{"formula": "gas-phase reaction SiH3(NsBu2) → SiH2 + HNsBu2", "xc": "PBE0-D3(BJ)", "remark": "not checked against measurements; the saddle lies below the separated products", "ΔH‡_298K for a single step [kJ mol⁻¹]": 258.5, "single-step entropy of the transition state relative to the reactants at 298 K and 1 bar [J/(mol K)]": -6}
{"formula": "the gas-phase protolysis Ir(C2H4)2Cp + HCOOH → Ir(C2H4)2(HCOO) + CpH", "xc": "PBE0-D3(BJ)//ωB97X-D3(BJ)", "remark": "the same calculation in ωB97M-V missed its lab check on activation energies; the saddle lies below the separated products", "activation enthalpy at 298 K relative to the separated reactants on the singlet surface [kJ mol⁻¹]": 104.6}
{"formula": "vapor-phase conversion of SiCl4 and CH3 into SiCl3 and CH3Cl by an abstraction mechanism", "xc": "CCSD(T)//ωB97X-D3(BJ)", "remark": "the same calculation in ωB97M-V missed its lab check on activation energies", "Δ‡H at 298 K (doublet PES, referenced to separated reactants) [kJ mol⁻¹]": 136.9}
{"formula": "gas-phase reaction TiF4 + H2O → TiF3(OH) + HF", "xc": "r²SCAN-D4//PBE0-D3(BJ)", "remark": "not checked against measurements; the saddle lies below the separated products; the barrier from the reactants' complex may be much higher", "one-step activation enthalpy at 298 K relative to the separated reactants [kJ mol⁻¹]": 23.3}
{"formula": "the gas-phase ligand exchange NbF5 + SiH2I2 → NbF4I + SiH2FI", "xc": "ωB97M-V//ωB97X-D3(BJ)", "remark": "not checked against measurements", "activation enthalpy at 298 K relative to the separated reactants on the singlet surface [kJ mol⁻¹]": 46.0}
{"formula": "gas-phase reaction Hf(NiPr2)(OMe)3 → Hf(NHiPr)(OMe)3 + propene", "xc": "PBE0-D3(BJ)", "remark": "not checked against measurements", "ΔH‡_298K for a single step [kJ mol⁻¹]": 275.2, "single-step entropy of the transition state relative to the reactants at 298 K and 1 bar [J/(mol K)]": -1}
{"formula": "gas-phase abstraction Ir(EtCp)(chd) + CH3 → Ir(cyclo[CH2CHCHCHCHCH])(EtCp) + CH4", "case": "chd: 1,3-cyclohexadiene", "xc": "PBE0-D3(BJ)//ωB97X-D3(BJ)", "remark": "the same calculation in ωB97M-V missed its lab check on activation energies", "Δ‡H at 298 K (doublet PES, referenced to separated reactants) [kJ mol⁻¹]": 18.8}
{"formula": "gas-phase reaction P(OiPr)3 + H2O → P(OH)(OiPr)2 + iPrOH", "xc": "ωB97M(2)//PBE0-D3(BJ)", "remark": "not checked against measurements; the barrier from the reactants' complex may be much higher", "one-step activation enthalpy at 298 K relative to the separated reactants [kJ mol⁻¹]": 165.4}
{"formula": "gas-phase reaction Si(NEtMe)(OMe)3 → SiH(OMe)3 + MeN=CHMe", "xc": "r²SCAN-D4//PBE0-D3(BJ)", "remark": "not checked against measurements", "ΔH‡_298K for a single step [kJ mol⁻¹]": 283.6}
{"formula": "gas-phase reaction SiF3CH3 → CH3F + SiF2", "xc": "r²SCAN+rVV10//PBE0-D3(BJ)", "remark": "the same calculation in ωB97M-V missed its lab check on main-group barriers", "activation enthalpy ΔH‡ at 298 K, one step [kJ mol⁻¹]": 498.6}
{"formula": "gas-phase reaction In(NEt2)3 + NH3 → In(NH2)(NEt2)2 + HNEt2", "xc": "ωB97M(2)//PBE0-D3(BJ)", "remark": "not checked against measurements; the saddle lies below the separated products; the reactants first form a complex; the barrier from the reactants' complex may be much higher", "one-step activation enthalpy at 298 K relative to the separated reactants [kJ mol⁻¹]": -24.2}
{"formula": "gas-phase reaction Ti(nPr)4 → TiH(nPr)3 + propene", "xc": "ωB97M(2)//ωB97M-V", "remark": "not checked against measurements; the saddle lies below the separated products", "ΔH‡_298K for a single step [kJ mol⁻¹]": 109.1}
{"formula": "the gas-phase reaction GeH3(SMe) → GeH2 + MeSH", "xc": "ωB97M-V//PBE0-D3(BJ)", "remark": "not checked against measurements", "ΔH‡_298K for a single step [kJ mol⁻¹]": 201.9, "one-step activation free energy at 298 K and 1 bar [kJ mol⁻¹]": 201, "one-step activation free energy at 500 K and 1 bar [kJ mol⁻¹]": 200, "one-step activation free energy at 700 K and 1 bar [kJ mol⁻¹]": 199}
{"formula": "gas-phase reaction WBr5 + H2 → WHBr4 + HBr", "xc": "ωB97M-V", "remark": "not checked against measurements; spin-orbit coupling is treated only roughly", "one-step activation enthalpy at 298 K relative to the separated reactants [kJ mol⁻¹]": 90.4, "ΔG‡ (298 K, 1 bar), one step, relative to separated reactants [kJ mol⁻¹]": 127, "ΔG‡ (500 K, 1 bar), one step, relative to separated reactants [kJ mol⁻¹]": 153, "ΔG‡ (700 K, 1 bar), one step, relative to separated reactants [kJ mol⁻¹]": 180, "single-step activation entropy from isolated reactants at T = 298 K, p = 1 bar [J/(mol K)]": -123}
{"formula": "gas-phase reaction Si(CH3)2(N(CH3)2)2 + Si(OH)2(OSiH3)2 → Si(CH3)2(N(CH3)2)(OSi(OH)(OSiH3)2) + HN(CH3)2", "case": "second reactant: a molecular model of a geminal silanol; surface modeled: silica", "xc": "r²SCAN-D4//ωB97X-D3(BJ)", "remark": "not checked against measurements; part of the path wasn't followed, so the barrier may be higher", "activation enthalpy at 298 K relative to the separated reactants on the singlet surface [kJ mol⁻¹]": 20.4}
{"formula": "gas-phase reaction Ge(iPr)4 → GeH(iPr)3 + propene", "xc": "PBE0-D3(BJ)", "remark": "not checked against measurements", "ΔH‡_298K for a single step [kJ mol⁻¹]": 368.6, "single-step entropy of the transition state relative to the reactants at 298 K and 1 bar [J/(mol K)]": 14}
{"formula": "gas-phase reaction MoH2Cp2 + Si(NH2)4 → MoH2(NHSi(NH2)3)Cp + CpH", "case": "second reactant: a molecular model of an amino group; surface modeled: silicon nitride", "xc": "r²SCAN-D4//ωB97X-D3(BJ)", "remark": "not checked against measurements; another of the model's groups binds in the highest saddle, which may lie too low", "activation enthalpy at 298 K relative to the separated reactants on the singlet surface [kJ mol⁻¹]": 147.1}
{"formula": "exchange reaction SiH(CH3)3(g) + Zn(C2H5)2(g) → SiH(CH2CH3)(CH3)2(g) + Zn(C2H5)(CH3)(g)", "xc": "r²SCAN-D4//ωB97X-D3(BJ)", "remark": "not checked against measurements", "activation enthalpy at 298 K relative to the separated reactants on the singlet surface [kJ mol⁻¹]": 175.5}
{"formula": "gas-phase protolysis MoH2Cp2 + HCOOH → MoH(HCOO)Cp2 + H2", "xc": "PW6B95-D3(BJ)//ωB97X-D3(BJ)", "remark": "the same calculation in ωB97M-V missed its lab check on activation energies", "activation enthalpy at 298 K relative to the separated reactants on the singlet surface [kJ mol⁻¹]": 126.4}
{"formula": "gas-phase formation of SiHCl2OCHO and HCl from SiHCl3 and HCOOH by protonolysis", "xc": "PBE0-D3(BJ)//ωB97X-D3(BJ)", "remark": "the same calculation in ωB97M-V missed its lab check on activation energies", "activation enthalpy at 298 K relative to the separated reactants on the singlet surface [kJ mol⁻¹]": 58.0}
{"formula": "the gas-phase reaction SeH(OH) → Se + H2O", "xc": "PBE0-D3(BJ)", "remark": "not checked against measurements; the products need a change of spin", "ΔH‡_298K for a single step [kJ mol⁻¹]": 173.4, "single-step entropy of the transition state relative to the reactants at 298 K and 1 bar [J/(mol K)]": -2}
{"formula": "the gas-phase abstraction TiBr4 + H → TiBr3 + HBr", "xc": "ωB97M-V//ωB97X-D3(BJ)", "remark": "this method missed its lab check on activation energies", "Δ‡H at 298 K (doublet PES, referenced to separated reactants) [kJ mol⁻¹]": 23.1}
{"formula": "the gas-phase reaction GaMe2(OEt) → GaMe2(OH) + C2H4", "xc": "ωB97M-V//PBE0-D3(BJ)", "remark": "not checked against measurements", "ΔH‡_298K for a single step [kJ mol⁻¹]": 260.6, "one-step activation free energy at 298 K and 1 bar [kJ mol⁻¹]": 258, "one-step activation free energy at 500 K and 1 bar [kJ mol⁻¹]": 256, "one-step activation free energy at 700 K and 1 bar [kJ mol⁻¹]": 254}
{"formula": "gas-phase reaction Sc(OMe)3 + NH3 → Sc(NH2)(OMe)2 + MeOH", "xc": "ωB97M(2)//PBE0-D3(BJ)", "remark": "not checked against measurements; the saddle lies below the separated products; the reactants first form a complex; the barrier from the reactants' complex may be much higher", "one-step activation enthalpy at 298 K relative to the separated reactants [kJ mol⁻¹]": -23.9}
{"formula": "the gas-phase reaction GaH2(vinyl) → GaH + C2H4", "xc": "r²SCAN-D4//PBE0-D3(BJ)", "remark": "not checked against measurements", "ΔH‡_298K for a single step [kJ mol⁻¹]": 235.0}
{"formula": "exchange reaction AlH(CH3)2(g) + BCl3(g) → AlH(CH3)Cl(g) + BCl2CH3(g)", "xc": "CCSD(T)//ωB97X-D3(BJ)", "remark": "not checked against measurements", "activation enthalpy at 298 K relative to the separated reactants on the singlet surface [kJ mol⁻¹]": 7.1}
{"formula": "gas-phase reaction Ru(tmm)(CO)2 + Si(OH)(CH3)(OSiH3)2 → RuH(OSi(CH3)(OSiH3)2)(tmm)(CO)2", "case": "second reactant: a molecular model of a silanol beside a methyl; surface modeled: a low-k organosilicate; tmm: trimethylenemethane", "xc": "PW6B95-D3(BJ)//ωB97X-D3(BJ)", "remark": "not checked against measurements", "ΔH‡ (298 K, triplet path, vs. separated reactants) [kJ mol⁻¹]": 231.1}
{"formula": "gas-phase reaction P(NMe2)3 + H2O → P(NMe2)2(OH) + HNMe2", "xc": "CCSD(T)//PBE0-D3(BJ)", "remark": "not checked against measurements; the barrier from the reactants' complex may be much higher", "one-step activation enthalpy at 298 K relative to the separated reactants [kJ mol⁻¹]": 124.1}
{"formula": "the gas-phase ligand exchange MoO2Cl2 + SiH2Cl2 → MoH(O)2Cl + SiHCl3", "xc": "CCSD(T)//ωB97X-D3(BJ)", "remark": "not checked against measurements; its basis overbinds saddles with such heavy atoms, so the barrier is probably too low", "activation enthalpy at 298 K relative to the separated reactants on the singlet surface [kJ mol⁻¹]": 99.6}
{"formula": "gas-phase formation of WO2(NH2NH)Cl and HCl from WO2Cl2 and N2H4 by protonolysis", "xc": "ωB97M-V//ωB97X-D3(BJ)", "remark": "this method missed its lab check on activation energies", "activation enthalpy at 298 K relative to the separated reactants on the singlet surface [kJ mol⁻¹]": 9.6}
{"formula": "the gas-phase oxidative addition IrCp(CO) + H2O → IrHCp(OH)(CO)", "xc": "PW6B95-D3(BJ)//ωB97X-D3(BJ)", "remark": "the same calculation in ωB97M-V missed its lab check on activation energies; strong spin-orbit coupling is left out", "activation enthalpy at 298 K relative to the separated reactants on the singlet surface [kJ mol⁻¹]": -27.5}
{"formula": "gas-phase reaction Hf(CH3)2Cp2 + SiH3OH → Hf(OSiH3)(CH3)2Cp + CpH", "case": "second reactant: a molecular model of a lone silanol, in its smallest model; surface modeled: silica", "xc": "r²SCAN-D4//ωB97X-D3(BJ)", "remark": "not checked against measurements; part of the path wasn't followed, so the barrier may be higher", "activation enthalpy at 298 K relative to the separated reactants on the singlet surface [kJ mol⁻¹]": 49.1}